Simulation summary

BaZn₃Ga in I4mm was studied in PET-OMAD-S (machine-learned potential), where its shear modulus (Hill average) equals 21.63 GPa, its Young's modulus (Hill average) equals 56.54 GPa, its elastic constant C11 equals 89.24 GPa, its elastic constant C12 equals 16.93 GPa, its elastic constant C13 equals 41.64 GPa and its elastic constant C33 equals 60.59 GPa.
Within PET-OMat-S (machine-learned potential), TaWSi₂ in Amm2 is found to have a lowest optical phonon at the zone centre (negative if imaginary) of 118.0 cm⁻¹.
Li5InO4 in P2/m was studied in WC, where its theoretical band gap equals 3.1 eV.
Within WC, InSn in P4/mmm is found to have a density of states within about 0.2 eV of the Fermi level of 0.505 states/eV per atom and a mean Fermi velocity of 11.22 10⁵ m/s.
TiZrC in P3m1 was studied in r2SCAN+rVV10, where its density of states within about 0.2 eV of the Fermi level equals 0.636 states/eV per atom, its mean Fermi velocity equals 2.931 10⁵ m/s, its Drude plasma energy (mean over directions) equals 3.316 eV, its Drude plasma energy (in the basal plane) equals 3.718 eV, its Drude plasma energy (along c) equals 2.309 eV and its resistivity times mean free path, ρλ (mean over directions) equals 17.09 10⁻¹⁶ Ω m².
VAlO2 in R-3m was studied in r2SCAN+D3(BJ) (remark: doubtful: the cells may be in different spin or electronic states, so their differences needn't come from the stated change), where its volume equals 10 Å³/atom.
Within r²SCAN, Sc₂RuCo in Fm3̄m is found to have a formation energy of -0.4 eV/atom.
Ru₂FePd₅ in I4/mmm was studied in WC (remark: not the ground state), where its net magnetic moment equals 0.5 μB/atom.